DFT results

Q: What does HSE06+D3 give for B6O7N5H11 (P21)?
A: The calculated minimum direct energy gap is 6.39 eV, the ρ is 1.75 g/cc and the energy relative to competing phases is 71 meV per atom.

Task: estimate the r2SCAN, calibrated result for CsSb(SO₄)₂ (P3̄).
Answer: isomer shift δ(¹²¹Sb) -12.93 mm/s

Q: What does HSE06 give for Ba2Pb (C2/m)?
A: The magnetic moment per atom is 0.00 μB/atom.

Q: What does PBEsol give for Ra5ThAu2Hg2 (P4/mmm)?
A: The bulk modulus B_0 is 25 GPa.